First-principles data

Calculations on trigonal Ta₂HfC₃ (space group P3̄m1) (under biaxial strain of -3.6% in the (0001) plane) with r2SCAN meta-GGA yield a N(E) within ~0.2 eV of EF of 0.268 states/eV per atom.
With WC, we obtain for C15 V₂Ta (space group Fd3̄m) (in the unit cell of HfV₂) a N(E) within ~0.2 eV of EF of 1.435 states/eV per atom.